Computed values

According to AM05, LiZrIrSn (space group F4̄3m, no. 216) has a lowest optical phonon at the zone centre (negative if imaginary) of 155.1 cm⁻¹, a mean electronic relative permittivity of 16.72, a long-wavelength refractive index (mean over directions) of 4.089 and a birefringence (extraordinary less ordinary index) of 0.000.

At the PET-OMat-S (machine-learned potential) level, CaScZn4 (space group F-43m) shows a lowest optical phonon at the zone centre (negative if imaginary) of 91.71 cm⁻¹.

According to rVV10, low-pressure Mg₃BN₃ (+1.5% isotropic strain within the (0001) plane) has a lowest optical phonon at the zone centre (negative if imaginary) of 51.41 cm⁻¹.

At the rigid-ion Morse (force field) level, TiO₂ (space group P2₁/c, no. 14) shows a lowest optical phonon at the zone centre (negative if imaginary) of 22.73 cm⁻¹.

According to PET-OMAD-S+D3(BJ) (machine-learned potential), coloradoite (HgTe) (under uniaxial strain of -1% in the [111] direction) has a lowest optical phonon at the zone centre (negative if imaginary) of 120.5 cm⁻¹.

According to PBEsol, Cu₅Ga (space group Cmmm, no. 65) (+1% isotropic strain within the (001) plane) has a lowest optical phonon at the zone centre (negative if imaginary) of 134.7 cm⁻¹.

At the PET-MAD-S 1.6 (machine-learned potential) level, LiTiZnGa (space group Pmmm, no. 47) shows a lowest optical phonon at the zone centre (negative if imaginary) of 18.12 cm⁻¹.

At the PBEsol level, Zr₂TiVN₄ (space group I4/mmm, no. 139) (remark: not the ground state) shows a lowest optical phonon at the zone centre (negative if imaginary) of 121.6 cm⁻¹.

According to r2SCAN, PbCdSn₂Sb₄ (space group I4̄, no. 82) (-0.8% isotropic strain within the (001) plane) has a lowest optical phonon at the zone centre (negative if imaginary) of 20.15 cm⁻¹.

According to r2SCAN, Ir2Si (space group I4/mmm) (on the lattice of Pt2Si) has a lowest optical phonon at the zone centre (negative if imaginary) of 107.5 cm⁻¹.

According to PBEsol, InBSb₂ (space group Pmm2, no. 25) has a lowest optical phonon at the zone centre (negative if imaginary) of -183.8 cm⁻¹.

According to rVV10, HfOHI (space group R-3m) has a lowest optical phonon at the zone centre (negative if imaginary) of 50.88 cm⁻¹.